the wet-etch step in which HF in water breaks the Ge-O bond of the GeO₂ cluster model GeCl₃-OGeH₃ (extra explicit waters: 3, etchant: 1 M, mechanism: associative) was studied in LC-ωPBE-D3(BJ)/SMD//B3LYP-D4 (remark: this method missed its lab check), where its Gibbs energy of the product complex relative to the separated reactants (25 °C) equals 21.0 kJ/mol. the aqueous cleavage of the Ge-Ge bond of Ge(GeH3)(OH)2-GeH3 (a cluster model of germanium) by HF with HCl (extra explicit H2O: 3, etchant: 1 mol/L, preassociated, mechanism: associative) was studied in LC-ωPBE-D3(BJ)/SMD//B3LYP-D4 (remark: this method missed its lab check), where its Gibbs energy of the product complex relative to the separated reactants (25 °C) equals -6.7 kJ/mol. aqueous-phase Si–N bond rupture by the F⁻ ion at a corner Si(OH)-NH linkage (silicon nitride modelled as a Si₄(NH)₆ cage with H on its other corners) (extra explicit waters: 3, etchant: 1 M, mechanism: associative) was studied in LC-ωPBE-D3(BJ)/SMD//B3LYP-D4 (remark: this method missed its lab check), where its Gibbs energy of the product complex relative to the separated reactants (25 °C) equals -52.3 kJ/mol. Within ωB97M-V/SMD//B3LYP-D4, the aqueous oxidation of the Si-As bond of Si(OH)3-AsH2 (a cluster model of arsenic-doped silicon) by peracetic acid (3 additional explicit water molecules, 1 M etchant, stepwise oxidation) (remark: this method missed its lab check) is found to have a Gibbs energy of the product complex relative to the separated reactants (25 °C) of -387.9 kJ/mol. Within ωB97M-V/C-PCM//B3LYP-D4, the aqueous cleavage of the In-O bond of [In(OH)3-OSi(OH)3]⁻ (a cluster model of a silicate of In) by H2O2 (keeping its O-O bond) (3 additional explicit H₂O, etchant at 1 mol L⁻¹, path starting with binding of the new group at the metal center) (remark: this method missed its lab check; includes the metal's uptake of water; the metal may hold too few waters; forms with a further bridge, which can be much lower, were left out) is found to have a Gibbs energy of the product complex relative to the separated reactants (25 °C) of 7.7 kJ/mol. Within ωB97M-V/SMD//B3LYP-D4, the reaction in which H₂O₂ in water oxidizes the germanium–silicon bond of the SiGe model cluster Ge(SiH₃)(OH)₂-SiH₃ (1 further explicit water, etchant at 1 mol/L, multistep oxidation) (remark: this method missed its lab check) is found to have a Gibbs energy of the product complex relative to the separated reactants (25 °C) of -441.5 kJ/mol. aqueous-phase Ge–Si bond scission by HF₂⁻ in the Ge(OSiH₃)₃-SiH₃ model cluster for SiGe under native oxide (extra explicit waters: 3, etchant: 1 M, mechanism: associative) was studied in ωB97M-V/SMD//B3LYP-D4 (remark: this method missed its lab check), where its Gibbs energy of the product complex relative to the separated reactants (25 °C) equals -32.3 kJ/mol. Within PBE0-D3(BJ)/SMD//B3LYP-D4, Si–N bond cleavage by HF together with H₃O⁺ in the silicon nitride cluster model SiF₃-N(SiH₃)₂ in aqueous solution (extra explicit H2O: 3, etchant: 1 mol/L, preassociated, mechanism: associative) (remark: this method missed its lab check) is found to have a Gibbs energy of the product complex relative to the separated reactants (25 °C) of -30.3 kJ/mol. aqueous-phase Ge–H bond breaking by F⁻ attack on a Ge(GeH₃)₂F–H cluster representing germanium (extra explicit waters: 3, etchant: 1 M, mechanism: associative) was studied in ωB97M-V/C-PCM//B3LYP-D4 (remark: this method missed its lab check; a structure keeps a stray imaginary mode), where its Gibbs energy of the product complex relative to the separated reactants (25 °C) equals -7.1 kJ/mol. Within ωB97M-V/C-PCM//B3LYP-D4, the aqueous cleavage of the Si-O bond of Si(OH)3-OH by two HF (extra explicit H2O: 3, etchant: 1 mol/L, preassociated, mechanism: associative) (remark: this method missed its lab check) is found to have a Gibbs energy of the product complex relative to the separated reactants (25 °C) of -1.1 kJ/mol. Within PBE0-D3(BJ)/SMD//B3LYP-D4, the H2NCH2CH2NH2-assisted aqueous reaction Si(OH)₃-NHSiH₃ + H2O (Si–N cleavage, silicon nitride cluster model) (extra explicit waters: 3, etchant: 1 M, mechanism: associative) (remark: this method missed its lab check) is found to have a Gibbs energy of the product complex relative to the separated reactants (25 °C) of -17.1 kJ/mol. the cleavage of the Si–Ge bond by aqueous F⁻ in the SiH₂F-GeH₃ cluster model of SiGe (extra explicit waters: 3, etchant: 1 M, mechanism: associative) was studied in r2SCAN-D4/SMD//B3LYP-D4 (remark: this method missed its lab check), where its Gibbs energy of the product complex relative to the separated reactants (25 °C) equals -85.9 kJ/mol. the aqueous cleavage of the Ge-O bond of Ge(OH)3-OSi(OH)3 (a cluster model of SiGe's oxide) by H2O2 (keeping its O-O bond) (3 further explicit waters, etchant at 1 mol/L, associative path) was studied in ωB97M-V/SMD//B3LYP-D4 (remark: this method missed its lab check), where its Gibbs energy of the product complex relative to the separated reactants (25 °C) equals 38.0 kJ/mol. the Si(NH₂)₂F-NHSiH₃ + H2O reaction in aqueous solution (Si–N cleavage, silicon nitride cluster model) (no further explicit waters, etchant at 1 mol/L, associative path) was studied in ωB97M-V/SMD//B3LYP-D4 (remark: this method missed its lab check), where its Gibbs energy of the product complex relative to the separated reactants (25 °C) equals -21.7 kJ/mol. the reaction in which Br₂ in water oxidizes the gallium–arsenic bond of the GaAs model cluster GaCl₂(H₂O)-AsH₂ (3 additional explicit water molecules, 1 M etchant, stepwise oxidation) was studied in ωB97M-V/C-PCM//B3LYP-D4 (remark: this method missed its lab check; includes the metal's uptake of water; the metal may hold too few waters), where its Gibbs energy of the product complex relative to the separated reactants (25 °C) equals -198.7 kJ/mol. the cleavage of the Hf–O bond by aqueous F⁻ in the Hf(OH)₃-OHf(OH)₃ cluster model of HfO₂ (no further explicit waters, etchant at 1 mol/L, a path on which the metal first binds the new group) was studied in LC-ωPBE-D3(BJ)/SMD//B3LYP-D4 (remark: this method missed its lab check; includes the metal's uptake of water; the metal may hold too few waters; with so few waters the separated reactants lie too high, so the etchant seems too reactive; forms with a further bridge, which can be much lower, were left out), where its Gibbs energy of the product complex relative to the separated reactants (25 °C) equals 4.5 kJ/mol. Within PBE0-D3(BJ)/SMD//B3LYP-D4, the aqueous cleavage of the Al-O bond of Al(OH)2(H2O)-OSi(OH)3 (a cluster model of a silicate of Al) by NH3 (3 further explicit waters, etchant at 1 mol/L, a path on which the metal first binds the new group) (remark: this method missed its lab check; includes the metal's uptake of water; the metal may hold too few waters; forms with a further bridge, which can be much lower, were left out) is found to have a Gibbs energy of the product complex relative to the separated reactants (25 °C) of -4.6 kJ/mol. the wet-etch step in which aqueous HF₂⁻ and NH₄⁺ together break the Sn-O bond of the SnO₂ model Sn(OH)₃-OSn(OH)₃ (microsolvated by 3 additional H2O, c(preassociated etchant) = 1 mol/L, entering ligand first adds to the metal center) was studied in LC-ωPBE-D3(BJ)/SMD//B3LYP-D4 (remark: this method missed its lab check; includes the metal's uptake of water; the metal may hold too few waters; forms with a further bridge, which can be much lower, were left out), where its Gibbs energy of the product complex relative to the separated reactants (25 °C) equals -95.1 kJ/mol. aqueous-phase scission of the silicon–nitrogen bond in Si(NH₂)₃-N(CH₃)SiH₃ (a molecular model for SiCN) by the HF₂⁻ ion (extra explicit waters: 3, etchant: 1 M, mechanism: associative) was studied in r2SCAN-D4/SMD//B3LYP-D4 (remark: this method missed its lab check), where its Gibbs energy of the product complex relative to the separated reactants (25 °C) equals -31.4 kJ/mol. the aqueous cleavage of the Al-O bond of Al(OH)2(H2O)-OSi(OH)3 (a cluster model of a silicate of Al) by HO2⁻ (keeping its O-O bond) (3 additional explicit H₂O, etchant at 1 mol L⁻¹, path starting with binding of the new group at the metal center) was studied in r2SCAN-D4/SMD//B3LYP-D4 (remark: this method missed its lab check; includes the metal's uptake of water; the metal may hold too few waters; forms with a further bridge, which can be much lower, were left out), where its Gibbs energy of the product complex relative to the separated reactants (25 °C) equals -47.5 kJ/mol. Within r2SCAN-D4/SMD//B3LYP-D4, the wet-etch step in which HCl in water breaks the Nb-O bond of the Nb₂O₅ cluster model NbO(OH)₂-ONbO(OH)₂ (microsolvated by 3 additional H2O, c(preassociated etchant) = 1 mol/L, entering ligand first adds to the metal center) (remark: this method missed its lab check; includes the metal's uptake of water; the metal may hold too few waters; forms with a further bridge, which can be much lower, were left out) is found to have a Gibbs energy of the product complex relative to the separated reactants (25 °C) of -6.2 kJ/mol. Within ωB97M-V/SMD//B3LYP-D4, the aqueous cleavage of the Si-N bond of SiH2(NH2)-NHSiH3 (a cluster model of hydrogen-rich nitride or polysilazane) by water (3 further explicit waters, in pure water, associative path) (remark: this method missed its lab check) is found to have a Gibbs energy of the product complex relative to the separated reactants (25 °C) of -35.1 kJ/mol. Within ωB97M-V/SMD//B3LYP-D4, the attack of aqueous F⁻, accompanied by NH₄⁺, that breaks the Si–Si bond of the Si cluster model Si(OH)₃-SiH₃ (extra explicit H2O: 3, etchant: 1 mol/L, preassociated, mechanism: associative) (remark: this method missed its lab check) is found to have a Gibbs energy of the product complex relative to the separated reactants (25 °C) of -92.5 kJ/mol. Within LC-ωPBE-D3(BJ)/SMD//B3LYP-D4, the aqueous cleavage of the B-N bond of B(OH)2-NHB(NH2)2 (a cluster model of boron nitride) by HF2⁻ (extra explicit waters: 3, etchant: 1 M, mechanism: associative) (remark: this method missed its lab check) is found to have a Gibbs energy of the product complex relative to the separated reactants (25 °C) of -7.4 kJ/mol.